Compound	Space group	System	Theory	Remark	Result
Y2Sc2O	P4/mmm, no. 123	under 2 GPa	LAK	-	density of states within about 0.2 eV of the Fermi energy 0.951 states/eV per atom
NbRh3B	Pm-3m, no. 221	-	rSCAN	-	density of states within about 0.2 eV of the Fermi energy 1.243 states/eV per atom
Sc4Ag2CuAl	R-3m, no. 166	-	vdW-DF3-opt2	-	density of states within about 0.2 eV of the Fermi energy 0.867 states/eV per atom
ZrVS2Se2	P-3m1, no. 164	-	rev-vdW-DF2	doubtful: the average over energy may be far from the value at the Fermi level itself, and can even change the other way	density of states within about 0.2 eV of the Fermi energy 0.345 states/eV per atom
K2Tl3	I4/mmm, no. 139	-	AM05	doubtful	density of states within about 0.2 eV of the Fermi energy 0.312 states/eV per atom
Ta4N5	I4/m, no. 87	(100)-plane biaxial strain: -3%, cell clamped out of plane	LDA	-	density of states within about 0.2 eV of the Fermi energy 0.169 states/eV per atom
CaYZn2Ga2	P-3m1, no. 164	-	LDA	-	density of states within about 0.2 eV of the Fermi energy 0.422 states/eV per atom
Cr3Pd	Pm-3n, no. 223	-	MS-PBEl	-	density of states within about 0.2 eV of the Fermi energy 1.350 states/eV per atom
Mn2IrRu2PtAl2	P-4m2, no. 115	-	HSE	-	density of states within about 0.2 eV of the Fermi energy 0.515 states/eV per atom; DOS spin polarization near E_F 67.19 %; maximum site-projected spin moment 4.039 Bohr magnetons
Nb5Mn4Ni	P4/mmm, no. 123	-	GGA-PBEsol	-	density of states within about 0.2 eV of the Fermi energy 0.679 states/eV per atom
Ta4CoRh	F-43m, no. 216	-	GGA-PBEsol	not the ground state; doubtful	density of states within about 0.2 eV of the Fermi energy 0.607 states/eV per atom; isotropic shear modulus μ (Hill approximation) 72.93 GPa; modulus of elasticity (Hill average) 193.3 GPa; elastic stiffness coefficient c11 243.5 GPa; elastic stiffness coefficient c12 155.1 GPa; elastic stiffness coefficient c44 102.0 GPa
La4PdAg3	Pmm2, no. 25	-0.75% biaxial strain parallel to (001)	r²SCAN	-	density of states within about 0.2 eV of the Fermi energy 0.883 states/eV per atom; strain energy E_s 0.400 meV per atom; average in-plane normal stress (+ tensile, − compressive) -0.273 GPa
RhLiZnGa	Pm	+2.25% uniaxial strain along [001]	HSE	-	density of states within about 0.2 eV of the Fermi energy 0.207 states/eV per atom
NbAg5	P4/mmm	on the lattice of ZrAg5	TM	-	density of states within about 0.2 eV of the Fermi energy 0.554 states/eV per atom
Ti6RuBi	Pm-3, no. 200	under 6 GPa	r2SCAN+SOC	doubtful: the average over energy may be far from the value at the Fermi level itself, and can even change the other way	density of states within about 0.2 eV of the Fermi energy 1.178 states/eV per atom
TaWCo6	Pmm2	+2% biaxial strain in the (001) plane, other dimensions held	HSE	doubtful: the cells may be in different spin or electronic states, so their differences needn't come from the stated change	density of states within about 0.2 eV of the Fermi energy 0.347 states/eV per atom; DOS spin polarization near E_F -2.91 %; maximum site-projected spin moment 1.858 Bohr magnetons
Hf5C4O	R-3m, no. 166	-	rev-vdW-DF2	-	density of states within about 0.2 eV of the Fermi energy 0.274 states/eV per atom
Fe2AsI	R3m, no. 160	under 4.5 GPa	r2SCAN+rVV10	-	density of states within about 0.2 eV of the Fermi energy 0.585 states/eV per atom; ⟨v_F⟩ 2.917 10⁵ m/s; DOS spin polarization near E_F -5.46 %; maximum site-projected spin moment 2.544 Bohr magnetons
MnPd4In5	P4/mmm, no. 123	-	LDA	-	density of states within about 0.2 eV of the Fermi energy 0.414 states/eV per atom; DOS spin polarization near E_F -13.41 %; maximum site-projected spin moment 3.108 Bohr magnetons
Au3Cu7	C2/m	-	HSE	-	density of states within about 0.2 eV of the Fermi energy 0.221 states/eV per atom
NbRu2Ni	P4/mmm, no. 123	-	GGA-PBEsol	-	density of states within about 0.2 eV of the Fermi energy 0.824 states/eV per atom; ⟨v_F⟩ 4.306 10⁵ m/s
Y3IrZn2	P4/mmm, no. 123	-	MS-B86bl	-	density of states within about 0.2 eV of the Fermi energy 0.669 states/eV per atom
niobium metal	-	-1% axial strain in the [001] direction	BEEF-vdW	-	density of states within about 0.2 eV of the Fermi energy 1.600 states/eV per atom; ⟨v_F⟩ 5.338 10⁵ m/s; strain energy E_s 0.811 meV per atom; uniaxial stress (tension positive) -1.414 GPa
211 MAX phase Ti2AlC	-	+3% biaxial strain parallel to (10-10)	vdW-DF-C09	-	density of states within about 0.2 eV of the Fermi energy 0.359 states/eV per atom